Calculated properties

Crystal  Symmetry  Theory  Mean atomic volume [Å3/atom]
SrCaNI  R3m  PET-MAD-S 1.6 (machine-learned potential)  25
sodium strontium lead iodide Na2SrPbI6  R3, rhombohedral  DFT (PBEsol)  41
Al4NP2As  R3m  DFT (PBEsol)  18
SrRhSn  P4/nmm  r²SCAN+SOC  26
intermetallic Ta2V3Re  R-3m, rhombohedral  hybrid DFT (HSE06)  15
ZnHfN2  I41/amd  PET-OMat-S (machine-learned potential)  12
calcium indium germanide CaInGe  P3m1, trigonal  DFT (r2SCAN)  26
Ge1 Hf1 N4 Sn2  Cm, monoclinic  r²SCAN+D3(BJ)  15